compound	symmetry	case	experiment	theory	remark	workfunction [eV]
molybdenum (Mo)	Im3̄m	(321) slab	work function = 4.14 eV ((321) face, relative to emitter average, field emission)	optB88-vdW//rev-vdW-DF2	not checked against measurements	4.47